VSi2 (space group I4/mmm), Ge substituting for Si, 1 in 18 by PBEsol+DMFT => largest persistent d-electron local moment in the paramagnet 0.162 Bohr magnetons, largest instantaneous d-shell magnetic moment 1.836 Bohr magnetons
tetragonal Rb<sub>2</sub>AsOF<sub>5</sub> (space group I4mm) by HSE06 hybrid DFT => B<sub>0</sub> 18 GPa
beta-GaS, Mo<sub>S</sub> center, substituted fraction x = 1/16 by r2SCAN+rVV10 => unit-cell edge length a 3.578 Å, unit-cell edge length c 15.13 Å, mean distance between the dopant and its 3 nearest neighbours 2.687 Å, relative change in volume per atom -2.634 %
tetragonal Ti<sub>6</sub>CoCu (space group I4/mmm), (100) surface, thickness t = 8.4 Å by HSE06 hybrid DFT (remark: doubtful: it includes the strain energy of another functional's geometry) => surface energy per unit area 1.92 J/m^2